{"formula": "LaRu3GeSi", "sg": "P6/mmm", "xc": "SevenNet-l3i5 (machine-learned potential)", "remark": "doubtful", "energy relative to the P-6c2 order [meV/atom]": -20.24}
{"formula": "NaLaSn2O6", "sg": "P4/mmm", "xc": "DFT (PBE)", "calculated smallest direct gap [eV]": 1.889}
{"formula": "ZrRuGe2Si2", "sg": "C2", "case": "-1% uniaxial strain along [010]", "xc": "DFT (PBE)", "remark": "doubtful: the average over energy may be far from the value at the Fermi level itself, and can even change the other way", "density of states within about 0.2 eV of the Fermi level [states/eV per atom]": 0.289}
{"formula": "Al4PAs2Sb", "sg": "Pm", "case": "+2.4% axial strain along [001] at fixed cross-section", "xc": "DFT (PBEsol)", "mean distance to the nearest neighbour [Å]": 2.469, "shortest distance from As to its first shell of neighbours [Å]": 2.470, "longest distance from As to its first shell of neighbours [Å]": 2.525}
{"formula": "WMoO6", "sg": "Pmm2", "case": "-1.5% [100] uniaxial strain", "xc": "DFT (PBE)", "volume [Å³ per atom]": 14.4}
{"formula": "Ga2NP", "sg": "P-4m2", "xc": "MACE-MPA-0 (machine-learned potential)", "formation energy [eV per atom]": -0.23}
{"formula": "Rb2InGaSe4", "sg": "I-42m", "xc": "DFT (PBEsol)", "lowest optical phonon at the zone centre (negative if imaginary) [cm⁻¹]": 59.37}
{"formula": "GeSb2Te4", "sg": "R3m", "xc": "rVV10", "density [g/cm³]": 5.986, "mean distance to the nearest neighbour [Å]": 3.029, "lattice constant a [Å]": 4.355, "lattice constant c [Å]": 41.89, "mean distance from the Sb site to its 6 nearest neighbours [Å]": 3.146, "experimental value": "GeSb2Te4 (stable, layered, R-3m): density = 6.467 g/cm³ (calculated from lattice parameters)"}